Calculated properties

When the (110) surface of FrK₂As (francium potassium arsenide) [Fm-3m] (5.9 Å thin film) is calculated with DFT-HSE06, the theoretical band-gap energy is 0.3 eV.
When a 2D sheet of SiBiTe₃ [P-31m] (2L) is calculated with DFT (LDA), the electron affinity (EA) is 4.2 eV.
When the (010) surface of Pb₂Sn₂HgS₅ (lead tin mercury sulfide) [Cm] (6.2 Å thin film) is calculated with HISS+SOC (remark: doubtful: it includes the strain energy of another functional's geometry), the surface energy per unit area is 0.2 J m-2.
When PbSn₂TeO₄Br₂ [Amm2] is calculated with B3PW91, the theoretical band-gap energy is 2.5 eV.
We ran WC on a (100) surface slab of MgRb₂HF₃ (film thickness ca. 10 Å, Miller indices {100} in the underlying tetragonal lattice, Tl substitution at the outermost Rb positions) and found that its electron affinity (EA) is 2.7 eV.
When half-Heusler NiErSb is calculated with DFT-r2SCAN, the N(E) within ~0.2 eV of EF is 2.050 states/eV per atom, the average vF is 0.186 10⁵ m/s, the spin polarisation of the electronic states near the Fermi level is -99.00 % and the largest local spin magnetic moment μ_spin is 2.884 μ_B.
When Ag₄Sr₄TeS₃Br₄ [I4mm] is calculated with DFT (LDA) (remark: doubtful: it includes the strain energy of another functional's geometry), the E_form is -1.5 eV per atom.
When a neutral native scandium interstitial (Scᵢ) in Sc₈InS₄ (scandium indium sulfide) [I4/m] (26-site supercell, all Δμ = 0 relative to the elemental phases) is calculated with MACE-MPA-0 (machine-learned potential), the defect formation enthalpy ΔHf is 2.4 eV.
When SrAuCuGe2 [I-4m2] is calculated with PET-OMat-S (machine-learned potential), the G_Hill is 22.95 GPa, the Young's modulus (Voigt–Reuss–Hill average) is 61.61 GPa, the elastic tensor component C11 is 114.8 GPa, the elastic tensor component C12 is 18.46 GPa, the elastic tensor component C13 is 54.46 GPa and the elastic tensor component C33 is 109.8 GPa.
When Ta substituting for Sr in Sr2AlNbO6 [Fm-3m] (1 in 8) is calculated with TASK, the total magnetic moment per cell is 0.993 μ_B and the largest local spin magnetic moment μ_spin is 0.719 μ_B.
We ran DFT-PBEsol on Ba2CaPbTi4O12 [Fmm2] and found that its atomic volume is 12 Å³ per atom.
We ran r²SCAN+D3(BJ)-ATM+SOC on the (10-10) surface of La₃RhAl₃Ge₂ (lanthanum rhodium aluminum germanide) [P-62m] (18.7 Å thin film) and found that its N(E) within ~0.2 eV of EF is 0.432 states/eV per atom.
When Rb₃CoH₆ (rubidium cobalt hydride) [Fm-3m] is calculated with DFT-r2SCAN, the average electron effective mass is 0.73 m_e.
When a niobium dopant on a nickel site (NbNi) in Ba₃NiO₄ (barium nickel oxide) [R-3c] (1-in-4 replacement) is calculated with DFT-HSE06, the theoretical E_LUMO − E_HOMO is 0.949 eV, the total magnetic moment per cell is 5 μ_B and the largest local spin magnetic moment μ_spin is 1.536 μ_B.
When the (001) surface of IrAsTe [P2₁3] (12.3 Å thin film) is calculated with DFT-HSE06, the electron affinity (EA) is 4.4 eV.
We ran PET-OMat-S (machine-learned potential) on Sn₂Cd₆S₄TeSe₃ [Fmm2] and found that its highest zone-center phonon frequency of the computed cell is 201.9 cm^-1 and its mixing energy relative to Cd₃SnS₂Se₂ and Cd₃SnS₂Te₂ in the Pmm2 structure is 2.398 meV atom⁻¹.
When CuNi₃Sn₂Sb (copper nickel tin antimonide) [Cm] is calculated with DFT-PBEsol, the N(E) within ~0.2 eV of EF is 0.442 states/eV per atom, the G_Hill is 45.42 GPa, the Young's modulus (Voigt–Reuss–Hill average) is 120.8 GPa, the VRH Poisson's ratio is 0.330, the vL (polycrystal) is 4.543 km s⁻¹ and the transverse elastic wave velocity in the polycrystal is 2.287 km s⁻¹.
When Ag substituting for Nb (site 3 of 3) in 4H-NbSe2 [P-6m2] (1 in 12) is calculated with optPBE-vdW, the substitution energy E_sub is 3.6 eV.
When a neutral copper monovacancy (VCu) in KCuH₂ (potassium copper hydride) [I-42d] (32-site supercell, all Δμ = 0 relative to the elemental phases) is calculated with TM (remark: doubtful: it includes the strain energy of another functional's geometry), the defect formation enthalpy ΔHf is 0.8 eV.
When the (111) surface of RuIr₃ intermetallic [Pm-3m] (11.0 Å thin film) is calculated with DFT-r2SCAN, the work function Φ is 5.4 eV.
We ran DFT-PBEsol on the (100) surface of RhAgTe4 [P2/m] (15.4 Å film) and found that its work function Φ is 5.0 eV.
We ran MS1 on the (11-20) surface of barium nitride hydride [P-3m1] (5.8 Å thin film) and found that its ionization potential is 1.8 eV.
When Mn₄FeNi₅ intermetallic [C2/m] is calculated with DFT-PBEsol, the lattice parameter a is 11.90 Å, the unit-cell parameter b is 4.084 Å and the cell length c is 4.950 Å.
We ran DFT-r2SCAN on the (110) surface of MnPd₄Al₅ intermetallic [P4/mmm] (8.5 Å thin film) and found that its net spin moment is 0.3 Bohr magnetons per atom.